First-principles data

hcp Ru (10-12)[1-210] symmetric tilt grain boundary containing Ni, areal solute density 1/0.69 nm⁻² by DFT-PBEsol (remark: only its sign in r2SCAN was checked against measurements) => Rice-Wang change in work of separation per solute atom, solute at its most stable site on either fracture surface (negative if embrittling) -0.10 eV
Ta on Mo's site in free-standing monolayer MoS2 (2H) under 2% biaxial tension by dielectric-dependent range-separated hybrid r2SCAN (remark: a charge is only barely stable) => charge state with the lowest formation energy at midgap E$_{F}$ -1 e, highest accessible stable charge state q 1 e, lowest stable charge state -1 e
a-Si$_{3}$N$_{4}$ slab terminated by NH$_{2}$ (4.3 nm⁻²) and NH (4.3 nm⁻²), reaction C4H11N* → C4H8 + H2N* + H* at a full inhibitor layer of butylamine (bound by BuNH2 → C4H11N*; 1.7 per nm²), 1.16 nm² of surface per supercell by transition-state theory on ωB97M-V//r2SCAN+rVV10 (remark: r2SCAN+rVV10 missed its lab check on layers' densities and losses; its edge-sharing tetrahedra may be unusually reactive; one patch of a glass that a learned potential made; other bonds change too; the initial surface has a lower form; the loss may only thin the layer; the slab has a lower form) => lg(r$_{net}$ / s⁻¹) per site, competing pathways excluded, T = 150 °C -6.4, lg(r$_{net}$ / s⁻¹) per site, competing pathways excluded, T = 250 °C -2.7, lg(r$_{net}$ / s⁻¹) per site, competing pathways excluded, T = 350 °C -0.2, lg(r$_{net}$ / s⁻¹) per site, competing pathways excluded, T = 450 °C 1.6
monoclinic (P21/c) ZrO2 with Se on 6.25% of the anion sites, Zr$_{32}$O$_{60}$Se$_{4}$ periodic cell, no epitaxial constraint, relaxed lattice by r2SCAN+rVV10 (remark: not checked against measurements) => shortest edge length of the pseudo-cubic unit cell 5.227 Å, intermediate-length cell edge in the pseudocubic setting 5.259 Å, maximum pseudocubic lattice parameter 5.317 Å
m-hafnium dioxide, Sc$_{Hf}$, charge 0, spin 1/2, about C1 symmetry, nucleus: O with 2 Hf at 2.14 to 2.23 Å and 1 Sc at 2.19 Å, with the most spin by PBEsol on HSE06 geometries (remark: a lower, rearranged state exists) => a$_{iso}$(¹⁷O) -18.0 MHz, ¹⁷O anisotropic HFCC A$_{aniso}$ (A∥ = A$_{iso}$ + 2A_aniso) -71.4 MHz, ¹⁷O nuclear quadrupole coupling e²Qq/h -7.62 MHz, Voronoi spin population of the atom 0.490 electrons
gas-phase dissociative ionization e⁻ + ZnMe2(PH3) → ZnMe2⁺ + PH3 + 2 e⁻ by PBE0-D3(BJ)//ωB97X-D3(BJ) (remark: not checked against measurements) => 0 K thermochemical threshold energy 8.89 eV
Si(111):H (1 H per topmost Si), ordered monolayer of the alkene C6H12 (Si-H* + R-CH=CH2 → Si-CH2CH2R*, R = butyl), 5.21 molecules/nm², 2 per cell by optB88-vdW on rev-vdW-DF2 geometries (remark: not checked against measurements) => SAM formation energy per molecule vs the unfunctionalized surface and gas-phase precursor (negative if exothermic) -1.46 eV
I⁻ formation from gaseous SiCl$_{2}$I by electron-induced ion-pair dissociation, leaving SiCl$_{2}$⁺ by r2SCAN-D4//ωB97X-D3(BJ) (remark: not checked against measurements) => 0 K thermochemical threshold energy 8.03 eV
melt-quenched amorphous InGaZnO$_{4}$ (quench rate 270 K/ps), Zn atom (neighbours O at 1.96, 2.02, 2.08 and 2.10 Å; H at 1.97 Å; nearest metal Ga at 3.26 Å; 1.97 Å from the defect) at interstitial H (charge 0; as H on metal; nearest metals Zn at 1.8 Å, Zn at 2.0 Å, In at 2.3 Å, Ga at 2.7 Å and Ga at 3.1 Å) by HSE06 on r2SCAN geometries (remark: a learned potential made the glass; this form is never the stable one in HSE06) => s contribution to the local spin moment in the PAW sphere -0.003 electrons, p-electron spin moment of the atom within its PAW sphere 0.001 electrons, n$_{d}$↑ − n$_{d}$↓ in the atom's PAW sphere 0.023 electrons
surface reaction TiBr$_{4}$* + AlI$_{3}$* ⟶ AlBrI$_{3}$* + TiBr$_{3}$* on the Al-terminated Al$_{3}$Ti(110) slab by RPBE//rev-vdW-DF2 (remark: this method puts whole depositions too far uphill; the program warned about an electronic state) => reaction energy with each species adsorbed separately 0.75 eV
an isolated pair of neutral Na and As atoms, lowest electronic state found, head-on collision, by centre-of-mass energy by scalar-relativistic PBE0 (remark: not checked against measurements) => minimum internuclear distance at a collision energy of 1000 eV 0.4483 Å, minimum internuclear distance at a collision energy of 3000 eV 0.2956 Å
Ca$_{2}$InN (space group Cmcm), r2SCAN-relaxed structure, a < c < b by r2SCAN+SOC => ballistic-limit conductance per cross-sectional area, current crossing the (001) plane 0.192 ×10¹⁵ S/m², ballistic-limit conductance per cross-sectional area, current crossing the (100) plane 0.324 ×10¹⁵ S/m², ballistic-limit conductance per cross-sectional area, current crossing the (010) plane 0.0290 ×10¹⁵ S/m², ballistic-limit conductance per cross-sectional area, current crossing the (110) plane 0.319 ×10¹⁵ S/m², ballistic-limit conductance per cross-sectional area, current crossing the (101) plane 0.296 ×10¹⁵ S/m², ballistic-limit conductance per cross-sectional area, current crossing the (011) plane 0.188 ×10¹⁵ S/m²
alpha-calcium difluoride, N$_{i}$ by DFT-r2SCAN => d$_{min}$(N–F), q = +2 1.41 Å, d$_{min}$(N–F), q = +1 1.41 Å, d$_{min}$(N–F), q = 0 1.45 Å, d$_{min}$(N–F), q = -1 2.48 Å, d$_{min}$(N–Ca), q = -2 2.29 Å
the gas-phase dissociative electron attachment e⁻ + GaFBr → GaBr + F⁻ by B2GP-PLYP-D3(BJ)//ωB97X-D3(BJ) (remark: not checked against measurements) => 0 K thermochemical threshold energy -0.21 eV
methylated amorphous SiO2 (a model of SiOCH), with 2.8 Si-CH3 and 1.4 OH per nm², carrying the product of Ru(chd)(CO)3 → Ru(chd)(CO)2* + CO, reaction Ru(chd)(CO)2* + H2 → Ru(chd)(CO)2(H2) (which leaves the surface), 1.45 nm² of surface per supercell by r2SCAN+rVV10 (remark: one patch of a glass that a learned potential made; the slab may have a lower form) => Ru–H separation at the saddle point for the bond that forms 2.75 Å, d$_{TS}$(Ru–O) of the bond cleaved in the reaction 3.09 Å, lower limit on the imaginary-mode wavenumber at the TS 70 cm-1, zero-point energy correction to the transition-state energy relative to the separated reactants 0.04 eV
Ti_W + H adatom pair in a suspended 2H-WS$_{2}$ monolayer by r2SCAN+rVV10+SOC (remark: the same atoms are lower as another defect; such values missed their lab check) => trap level E$_{t}$ − E$_{v}$ (0/-1) 0.55 eV, trap depth E$_{c}$ − E$_{t}$ (0/-1) 1.16 eV, CTL (0/-1) w.r.t. vacuum -5.17 eV
metallic silver (space group Fm-3m), Sb_Ag at the (111) intrinsic stacking fault by r2SCAN (VASP) => net atomic charge of Sb from Bader analysis, site nearest the fault plane 0.0 e, closest antimony–silver contact at the position nearest the plane of the fault 2.950 Å, off-site shift Δr(Sb) at the site closest to the fault 0.00 Å, antimony Bader net charge away from the fault (bulk-like site) 0.0 e, d$_{min}$(Sb–Ag) far from the fault 2.948 Å, Sb off-site displacement (far from the fault plane) 0.00 Å
gaseous CF3CHF, name: 1,2,2,2-tetrafluoroethyl radical by ωB97M-V//ωB97X-D3(BJ) => AIE 9.54 eV, EA (adiabatic) 1.51 eV
the fifth intermediate in the aqueous cleavage of the Si-N bond of Si(NH2)3-NHSi(OH)3 (a cluster model of silicon nitride) by acid hydrolysis with H3O⁺, 3 further explicit waters, etchant at 1 mol/L, associative path; at this point: adduct by B3LYP-D4/C-PCM => distance between the central Si and the leaving N 2.040 Å, Si–O bond distance (new bond) 1.671 Å, bond angle between the newly attached and departing groups 91 °
gallium monophosphide, O$_{P}$, net magnetization 1 μB (q = 0), 0 μB (q = -1) by DD-r2SCAN (remark: one vibration describes it poorly; such values missed their lab check) => S$_{HR}$ in charge state 0, from the geometry of charge state -1 72, effective vibrational energy ħΩ of the charge 0 state along the 0/-1 configuration coordinate 14 meV, S$_{HR}$ in charge state -1, from the geometry of charge state 0 25, effective vibrational energy ħΩ of the charge -1 state along the 0/-1 configuration coordinate 18 meV, luminescence band width at 0 K for capture of a hole by the defect with charge -1 0.21 eV
aqueous cleavage of the Si-H bond of Si(OSiH3)3-H (a cluster model of silicon's native oxide) by HF with HCl, microsolvated by 3 additional H2O, c(preassociated etchant) = 1 mol/L, associative path by ωB97M-V/SMD//B3LYP-D4 (remark: this method missed its lab check) => Gibbs free energy of the reactant complex relative to the separated reactants at 25 °C 36.1 kJ mol⁻¹, Gibbs energy change at 25 °C on going from the separated reactants to transition state 1 (Si-F formation accompanied by 3 H transfers) 73.0 kJ mol⁻¹, relative Gibbs energy of the intermediate adduct (25 °C, separated reactants taken as zero) 44.0 kJ mol⁻¹, free energy of the second transition state (Si–H bond breaking and hydrogen transfer) with respect to the isolated reactants at 25 °C 85.9 kJ mol⁻¹, free energy of the product complex with respect to the isolated reactants at 25 °C -78.3 kJ mol⁻¹
free-standing rutile (P42/mnm) GeO$_{2}$(110) slab with 2 cation layers, zero adsorbate coverage by r2SCAN+rVV10 (remark: not checked against measurements; the k-mesh can miss a band edge) => average ionization potential of the two surfaces 8.46 eV, mean electron affinity of the two faces 5.93 eV, calculated band gap (counting any surface states) 2.53 eV
amorphous SiO2 with one OH group to six Si (modelled as Si36O75H6), reaction Si-O + H2 → Si-H + H-O of one molecule with one Si-O bond, at one 1.62 Å bond picked as typical, with the attacked Si bonded to 4 O, and the leaving O to 2 Si at an angle of 131° to the bond by rev-vdW-DF2 on r2SCAN+rVV10 geometries (remark: barely checked against measurements; the glass is a bond-switching model; probably about 0.2 eV too low, to judge by coupled cluster on molecules) => reaction barrier measured from the free molecule and the empty glass 2.53 eV, activation energy relative to the molecule's lowest-energy state next to the bond 2.06 eV
gas-phase electron–BrNO collision process yielding the NBr⁺ fragment ion, a neutral O atom and 2 free electrons by ωB97M-V//ωB97X-D3(BJ) (remark: not checked against measurements) => 0 K thermochemical threshold energy 15.91 eV